DFT results

The (110) facet of reidite-type HfSiO<sub>4</sub> (terminated by 2 O, with HfSi beneath, from the bulk band edges) was studied in DFT-r2SCAN, where its ionization potential equals 7.88 eV.
N on S's site in CdZn4Te4S (Imm2) was studied in r²SCAN+rVV10 with HSE06 band edges, where its (0/-1) defect level above the top of the valence band equals 0.05 eV and its (0/-1) defect level below the bottom of the conduction band equals 1.97 eV.